formula	space group	case	functional	result
ordered ZnSe₀.₂S₀.₈	P3m1	evaluated at temperature T = 600 K	r²SCAN	a-axis phonon thermal conductivity κ_ph 9.0 W m-1 K-1; κ_L along b 9.0 W m-1 K-1; κ_lat (c axis) 6.7 W m-1 K-1
IrAgTeO₆	P-31c	evaluated at temperature T = 300 K	r²SCAN	lattice contribution to the thermal conductivity 6.1 W m-1 K-1; lattice thermal conductivity without isotope scattering 6.1 W m-1 K-1; lattice thermal conductivity at a crystallite size of 100 nm 4.1 W m-1 K-1; phonon thermal diffusivity D_ph 2.5 mm²/s; volumetric heat capacity at constant volume 2.48 MJ/(m³ K); anharmonic linewidth/frequency (heat-capacity-weighted, %) 1.8
calcium orthostannate (Ca₂SnO₄)	Pbam	evaluated at temperature T = 300 K	r²SCAN	a-axis phonon thermal conductivity κ_ph 8.7 W m-1 K-1; κ_L along b 8.7 W m-1 K-1; κ_lat (c axis) 17 W m-1 K-1
BiCa₃Te	Cmce	evaluated at temperature T = 600 K	r2SCAN+rVV10	lattice contribution to the thermal conductivity 0.66 W m-1 K-1; lattice thermal conductivity without isotope scattering 0.66 W m-1 K-1; lattice thermal conductivity at a crystallite size of 100 nm 0.56 W m-1 K-1; phonon thermal diffusivity D_ph 0.52 mm²/s; volumetric heat capacity at constant volume 1.26 MJ/(m³ K); anharmonic linewidth/frequency (heat-capacity-weighted, %) 5.7
orthorhombic NbCaO₃	-	evaluated at temperature T = 300 K	r²SCAN	a-axis phonon thermal conductivity κ_ph 5.6 W m-1 K-1; κ_L along b 5.8 W m-1 K-1; κ_lat (c axis) 5.9 W m-1 K-1
CuRhGeS4	Imma	at 600 K	r²SCAN	a-axis phonon thermal conductivity κ_ph 5.0 W m-1 K-1; κ_L along b 5.5 W m-1 K-1; κ_lat (c axis) 5.6 W m-1 K-1
BaMg2Ga2N4	Cm	at 600 K	r²SCAN	a-axis phonon thermal conductivity κ_ph 3.6 W m-1 K-1; κ_L along b 5.5 W m-1 K-1; κ_lat (c axis) 3.2 W m-1 K-1
MgV2O4	I41/a	at 300 K	r2SCAN+U	lattice contribution to the thermal conductivity 35 W m-1 K-1; lattice thermal conductivity without isotope scattering 35 W m-1 K-1; lattice thermal conductivity at a crystallite size of 100 nm 15 W m-1 K-1; phonon thermal diffusivity D_ph 12 mm²/s; volumetric heat capacity at constant volume 2.85 MJ/(m³ K); anharmonic linewidth/frequency (heat-capacity-weighted, %) 0.74
TlPTeO₅	P-1	evaluated at temperature T = 300 K	r²SCAN	a-axis phonon thermal conductivity κ_ph 1.6 W m-1 K-1; κ_L along b 0.70 W m-1 K-1; κ_lat (c axis) 0.78 W m-1 K-1
SiAsS	P-1	evaluated at temperature T = 600 K	r2SCAN+rVV10	a-axis phonon thermal conductivity κ_ph 3.3 W m-1 K-1; κ_L along b 8.8 W m-1 K-1; κ_lat (c axis) 2.0 W m-1 K-1
Si2Se	Cmcm	at 300 K	r2SCAN+rVV10	a-axis phonon thermal conductivity κ_ph 27 W m-1 K-1; κ_L along b 2.0 W m-1 K-1; κ_lat (c axis) 32 W m-1 K-1
α-MnMoO4-type CrVO4	C2/m	at 300 K	r2SCAN+U	lattice contribution to the thermal conductivity 9.4 W m-1 K-1; lattice thermal conductivity without isotope scattering 9.4 W m-1 K-1; lattice thermal conductivity at a crystallite size of 100 nm 5.6 W m-1 K-1; phonon thermal diffusivity D_ph 3.7 mm²/s; volumetric heat capacity at constant volume 2.50 MJ/(m³ K); anharmonic linewidth/frequency (heat-capacity-weighted, %) 1.3
Ca3AlP3	Cmce	at 600 K	r²SCAN	a-axis phonon thermal conductivity κ_ph 1.6 W m-1 K-1; κ_L along b 1.5 W m-1 K-1; κ_lat (c axis) 1.8 W m-1 K-1
manganese chromate (MnCrO₄)	Cmcm	evaluated at temperature T = 600 K	r2SCAN+U	lattice contribution to the thermal conductivity 3.2 W m-1 K-1; lattice thermal conductivity without isotope scattering 3.2 W m-1 K-1; lattice thermal conductivity at a crystallite size of 100 nm 2.7 W m-1 K-1; phonon thermal diffusivity D_ph 1.1 mm²/s; volumetric heat capacity at constant volume 2.97 MJ/(m³ K); anharmonic linewidth/frequency (heat-capacity-weighted, %) 4.6
tetragonal lanthanum iron arsenide oxide	-	evaluated at temperature T = 300 K	r²SCAN	lattice contribution to the thermal conductivity 12 W m-1 K-1; lattice thermal conductivity without isotope scattering 12 W m-1 K-1; lattice thermal conductivity at a crystallite size of 100 nm 7.1 W m-1 K-1; phonon thermal diffusivity D_ph 5.7 mm²/s; volumetric heat capacity at constant volume 2.04 MJ/(m³ K); anharmonic linewidth/frequency (heat-capacity-weighted, %) 1.1
barium thioaluminate (BaAl₂S₄)	Cccm	evaluated at temperature T = 300 K	r2SCAN+rVV10	lattice contribution to the thermal conductivity 4.9 W m-1 K-1; lattice thermal conductivity without isotope scattering 5.0 W m-1 K-1; lattice thermal conductivity at a crystallite size of 100 nm 3.5 W m-1 K-1; phonon thermal diffusivity D_ph 3.5 mm²/s; volumetric heat capacity at constant volume 1.42 MJ/(m³ K); anharmonic linewidth/frequency (heat-capacity-weighted, %) 1.4
ScCoCa₃O₆	R-3c	evaluated at temperature T = 600 K	r2SCAN+U	lattice contribution to the thermal conductivity 4.6 W m-1 K-1; lattice thermal conductivity without isotope scattering 4.6 W m-1 K-1; lattice thermal conductivity at a crystallite size of 100 nm 4.1 W m-1 K-1; phonon thermal diffusivity D_ph 1.4 mm²/s; volumetric heat capacity at constant volume 3.35 MJ/(m³ K); anharmonic linewidth/frequency (heat-capacity-weighted, %) 3.4
β-trilithium phosphate	-	evaluated at temperature T = 600 K	r²SCAN	lattice contribution to the thermal conductivity 7.3 W m-1 K-1; lattice thermal conductivity without isotope scattering 7.3 W m-1 K-1; lattice thermal conductivity at a crystallite size of 100 nm 5.7 W m-1 K-1; phonon thermal diffusivity D_ph 1.9 mm²/s; volumetric heat capacity at constant volume 3.76 MJ/(m³ K); anharmonic linewidth/frequency (heat-capacity-weighted, %) 2.9
InSr₃P₃	Pnma	evaluated at temperature T = 600 K	r2SCAN+rVV10	lattice contribution to the thermal conductivity 1.1 W m-1 K-1; lattice thermal conductivity without isotope scattering 1.1 W m-1 K-1; lattice thermal conductivity at a crystallite size of 100 nm 0.94 W m-1 K-1; phonon thermal diffusivity D_ph 0.74 mm²/s; volumetric heat capacity at constant volume 1.49 MJ/(m³ K); anharmonic linewidth/frequency (heat-capacity-weighted, %) 3.9
BaYF5	C2/c	at 300 K	r²SCAN	lattice contribution to the thermal conductivity 2.4 W m-1 K-1; lattice thermal conductivity without isotope scattering 2.4 W m-1 K-1; lattice thermal conductivity at a crystallite size of 100 nm 2.0 W m-1 K-1; phonon thermal diffusivity D_ph 0.96 mm²/s; volumetric heat capacity at constant volume 2.46 MJ/(m³ K); anharmonic linewidth/frequency (heat-capacity-weighted, %) 3.7
Ca2La3Sb3O14	R-3m	at 300 K	r²SCAN	lattice contribution to the thermal conductivity 3.1 W m-1 K-1; lattice thermal conductivity without isotope scattering 3.1 W m-1 K-1; lattice thermal conductivity at a crystallite size of 100 nm 2.4 W m-1 K-1; phonon thermal diffusivity D_ph 1.3 mm²/s; volumetric heat capacity at constant volume 2.35 MJ/(m³ K); anharmonic linewidth/frequency (heat-capacity-weighted, %) 3.0
TiMnSr₂O₆	P4/mmm	evaluated at temperature T = 600 K	r2SCAN+U	lattice contribution to the thermal conductivity 4.1 W m-1 K-1; lattice thermal conductivity without isotope scattering 4.1 W m-1 K-1; lattice thermal conductivity at a crystallite size of 100 nm 3.8 W m-1 K-1; phonon thermal diffusivity D_ph 1.2 mm²/s; volumetric heat capacity at constant volume 3.39 MJ/(m³ K); anharmonic linewidth/frequency (heat-capacity-weighted, %) 7.4
NbLi₄KO₅	P-1	evaluated at temperature T = 600 K	r²SCAN	a-axis phonon thermal conductivity κ_ph 2.0 W m-1 K-1; κ_L along b 1.6 W m-1 K-1; κ_lat (c axis) 1.4 W m-1 K-1
Rb2In2As2O	C2/m	at 300 K	r2SCAN+rVV10	lattice contribution to the thermal conductivity 2.0 W m-1 K-1; lattice thermal conductivity without isotope scattering 2.0 W m-1 K-1; lattice thermal conductivity at a crystallite size of 100 nm 1.5 W m-1 K-1; phonon thermal diffusivity D_ph 1.4 mm²/s; volumetric heat capacity at constant volume 1.45 MJ/(m³ K); anharmonic linewidth/frequency (heat-capacity-weighted, %) 5.0